First-principles data

- low-density a-InGaZnO4 model with ρ = 4.75 g·cm⁻³, In atom (neighbours O at 1.99, 2.15, 2.16 and 2.26 Å; H at 1.84 Å; nearest metal Ga at 3.01 Å; 1.84 Å from the defect) at an O vacancy holding one H (charge 0; as H on metal; the missing O was bonded to 2 In and 1 Zn; nearest metals In at 2.1 Å, Zn at 2.5 Å, In at 2.5 Å, Zn at 2.6 Å and Zn at 3.7 Å): DFT-r2SCAN (remark: a learned potential made the glass; this form is never the stable one in HSE06) integrated s spin density within the atom's PAW sphere 0.004 electrons, on-site p spin magnetisation within the PAW radius 0.004 electrons, d contribution to the atomic spin moment inside the PAW sphere 0.002 electrons